[r2SCAN+rVV10 on r2SCAN geometries] an extra Fe atom in organosilicate glass (SiCOH) with one methyl group to each Si, charge +1, mean over cells (remark: not checked against measurements; the glass is a bond-switching model): barrier to migrate 10 Å from its lowest site = 0.99 eV
[r2SCAN+rVV10 on r2SCAN geometries] silver interstitial in hydrogenated SiCN glass, 21 at.% hydrogen, charge: +1, configurational average over supercells (remark: not checked against measurements; the glass is a bond-switching model; the guest binds to a flaw of the glass in some cells): barrier to migrate 10 Å from its lowest site = 1.73 eV
[r2SCAN meta-GGA] an extra Ag atom in amorphous AlN, charge +1, mean over cells (remark: not checked against measurements; a learned potential made the glass; a lower path may be missing): barrier to migrate 10 Å from its lowest site = 2.84 eV
[DD-PBE0 on r2SCAN geometries] strontium interstitial in amorphous hydrogenated silicon, 10 at.% hydrogen, charge: +2, configurational average over supercells (remark: not checked against measurements; a learned potential made the glass; a lower path may be missing; a saddle is unconfirmed): barrier to migrate 10 Å from its lowest site = 2.96 eV
[r2SCAN meta-GGA] zirconium interstitial in hydrogenated SiCN glass, 39 at.% hydrogen, charge: 0, configurational average over supercells (remark: not checked against measurements; the glass is a bond-switching model; a lower path may be missing): barrier to migrate 10 Å from its lowest site = 5.35 eV
[r2SCAN+rVV10 on r2SCAN geometries] single Ni interstitial in H-free a-SiOC containing 9% C, charge: +1, configurational average over supercells (remark: not checked against measurements; the glass is a bond-switching model): barrier to migrate 10 Å from its lowest site = 1.28 eV
[r2SCAN meta-GGA] extra Ga atom in densified amorphous SiO2, charge: +1, configurational average over supercells (remark: not checked against measurements; the glass is a bond-switching model): barrier to migrate 10 Å from its lowest site = 1.63 eV
[DD-PBE0 on r2SCAN geometries] single interstitial Ni atom in a-ZrSiO4, charge: 0, configurational average over supercells (remark: not checked against measurements; a learned potential made the glass; an electronic state is unsure): barrier to migrate 10 Å from its lowest site = 1.89 eV
[DD-PBE0 on r2SCAN geometries] single interstitial Ir atom in a-Y2O3, charge: 0, configurational average over supercells (remark: not checked against measurements; a learned potential made the glass): barrier to migrate 10 Å from its lowest site = 3.14 eV
[PBEsol on r2SCAN geometries] single interstitial Ca atom in a-Si2N2O, charge: 0, configurational average over supercells (remark: not checked against measurements; a learned potential made the glass; the guest binds to a flaw of the glass in some cells; a lower path may be missing; the glass settles at the lowest site, which raises the barrier): barrier to migrate 10 Å from its lowest site = 3.27 eV
[r2SCAN meta-GGA] one Co interstitial in carbon-doped oxide (SiCOH) with one in four bridges being CH2, charge: 0, configurational average over supercells (remark: not checked against measurements; the glass is a bond-switching model; an electronic state is unsure): barrier to migrate 10 Å from its lowest site = 1.95 eV
[DD-PBE0 on r2SCAN geometries] single interstitial In atom in a-La2O3, charge: +1, configurational average over supercells (remark: not checked against measurements; a learned potential made the glass; a lower path may be missing; the glass settles at the lowest site, which raises the barrier): barrier to migrate 10 Å from its lowest site = 3.30 eV
[HSE06 on r2SCAN geometries] extra Sn atom in phosphosilicate glass with one P to eight Si, charge: 0, configurational average over supercells (remark: not checked against measurements; the glass is a bond-switching model; an electronic state is unsure; a lower path may be missing; charge or spin leaves the guest in some cells): barrier to migrate 10 Å from its lowest site = 3.21 eV
[r2SCAN meta-GGA] an extra Rh atom in amorphous GeO2, charge 0, mean over cells (remark: not checked against measurements; a learned potential made the glass): barrier to migrate 10 Å from its lowest site = 1.64 eV
[DD-PBE0 on r2SCAN geometries] single interstitial W atom in a-Al3O3N, charge: +3, configurational average over supercells (remark: not checked against measurements; a learned potential made the glass; an electronic state is unsure): barrier to migrate 10 Å from its lowest site = 5.00 eV
[DD-PBE0 on r2SCAN geometries] single interstitial La atom in a-GeO2, charge: +1, configurational average over supercells (remark: not checked against measurements; a learned potential made the glass; a lower path may be missing): barrier to migrate 10 Å from its lowest site = 3.49 eV